First-principles data

Q: What does r2SCAN meta-GGA give for a neutral Co vacancy defect (Vac_Co) in CoPt2Zn in P4/mmm (Co-rich)?
A: The E_f is 1.19 eV.

Q: What does r2SCAN meta-GGA give for a neutral O vacancy defect (Vac_O) in SrAg3Ru4O12 in C2/m (O-rich)?
A: The E_f is 3.03 eV.

Task: estimate the r2SCAN+rVV10 result for a neutral Te vacancy in AsTeSe in C2/m (Te-rich).
Answer: E_f 0.49 eV

Q: What does r2SCAN+U give for a neutral O vacancy defect (Vac_O) in Li2FeAlO4 in Pc (O-rich)?
A: The E_f is 4.33 eV.

Q: What does r2SCAN+rVV10 give for a neutral Ag vacancy in Ag3NbSe4 in P-43m (Ag-rich)?
A: The E_f is 0.89 eV.

Q: What does r2SCAN+rVV10 give for a neutral N vacancy in CaGaN in P4/nmm (N-rich)?
A: The E_f is 1.55 eV.

Q: What does r2SCAN meta-GGA give for a neutral N vacancy defect (Vac_N) in Zn3Si8N10 in P21/m (N-rich)?
A: The E_f is 3.43 eV.

Task: estimate the r2SCAN meta-GGA result for a neutral Hg vacancy defect (Vac_Hg) in Zr5AgHg2 in I4/mmm (Hg-rich).
Answer: E_f 3.04 eV

Q: What does r2SCAN+U give for a neutral Si vacancy defect (Vac_Si) in Na2Ca6Mn8H3Si15BO45 in P1 (Si-rich)?
A: The E_f is 4.65 eV.

Q: What does r2SCAN+D4 give for a neutral N vacancy defect (Vac_N) in Li2ZrN2 in P-3m1 (N-rich)?
A: The E_f is 4.60 eV.

Q: What does r2SCAN meta-GGA give for a neutral Cu vacancy defect (Vac_Cu) in CuZn2NiS4 in I-42m (Cu-rich)?
A: The E_f is 1.80 eV.

Q: What does r2SCAN meta-GGA give for a neutral N vacancy defect (Va_N) in CoFeV5N7 in P3m1 (N-rich)?
A: The E_f is 0.40 eV.

Task: estimate the r2SCAN+rVV10 result for a neutral In vacancy in NaInS2 in R-3m (In-rich).
Answer: E_f 5.47 eV

Task: estimate the r2SCAN meta-GGA result for a neutral N vacancy in Mg12GeAs3N4 in Im-3m (N-rich).
Answer: E_f 2.11 eV

Q: What does r2SCAN meta-GGA give for a neutral O vacancy in YVO4 in I41/amd (O-rich)?
A: The E_f is 5.69 eV.

Task: estimate the r2SCAN+rVV10 result for a neutral I vacancy defect (Vac_I) in tetragonal CsAuI3 perovskite (I-rich).
Answer: E_f 1.05 eV

Q: What does r2SCAN meta-GGA give for a neutral Si vacancy defect (Vac_Si) in Cs2BeSiTe2Se2 in C2 (Si-rich)?
A: The E_f is 1.93 eV.

Task: estimate the r2SCAN meta-GGA result for a neutral N vacancy defect (Vac_N) in Li17Zn15N16 in Cmm2 (N-rich).
Answer: E_f 0.51 eV

Q: What does r2SCAN meta-GGA give for a neutral Ni vacancy defect (Vac_Ni) in Ta3Ni5Sb5 in C2 (Ni-rich)?
A: The E_f is 1.53 eV.

Q: What does r2SCAN+U give for a neutral O vacancy defect (Vac_O) in SrNd2Co2Si3O12 in I41/acd (O-rich)?
A: The E_f is 6.27 eV.

Task: estimate the r2SCAN meta-GGA result for a neutral O vacancy in orthorhombic LaGaO3 in Pnma (O-rich).
Answer: E_f 5.66 eV

Q: What does r2SCAN meta-GGA give for a neutral Fe vacancy defect (Vac_Fe) in Fe3Ni4Al8 in Pm-3m (Fe-rich)?
A: The E_f is 0.23 eV.

Q: What does r2SCAN meta-GGA give for a neutral N vacancy defect (Vac_N) in Si9O2N6 in P21 (N-rich)?
A: The E_f is 5.26 eV.

Q: What does r2SCAN meta-GGA give for a neutral O vacancy in Pb4PtIr3O14 in Pmna (O-rich)?
A: The E_f is 0.22 eV.

Q: What does r2SCAN meta-GGA give for a neutral Zn vacancy defect (Vac_Zn) in wurtzite-derived Zn3WN4 (Zn-rich)?
A: The E_f is 4.92 eV.

Task: estimate the r2SCAN meta-GGA result for a neutral Co vacancy in CoPt2 in I4/mmm (Co-rich).
Answer: E_f 1.58 eV

Task: estimate the HSE06 hybrid DFT result for a neutral O vacancy defect (Vac_O) in TiAs2O5 in P-421m (O-rich).
Answer: E_f 2.83 eV

Q: What does r2SCAN+rVV10 give for a neutral Cd vacancy defect (Vac_Cd) in Hg2Cd5Zn2Te3Se6 in P1 (Cd-rich)?
A: The E_f is 2.89 eV.

Q: What does r2SCAN meta-GGA give for a neutral O vacancy in NaSr15Ir8Ta8O48 in P1 (O-rich)?
A: The E_f is 4.42 eV.

Task: estimate the r2SCAN+rVV10 result for a neutral O vacancy defect (Vac_O) in RbBaPdTaO6 in F-43m (O-rich).
Answer: E_f 2.13 eV

Q: What does r2SCAN meta-GGA give for a neutral Cu vacancy defect (Vac_Cu) in Rb3Cu3W2S7 in P21 (Cu-rich)?
A: The E_f is 1.32 eV.

Task: estimate the r2SCAN meta-GGA result for a neutral Ba vacancy defect (Vac_Ba) in Ba10CuB5N12 in C2/m (Ba-rich).
Answer: E_f 1.62 eV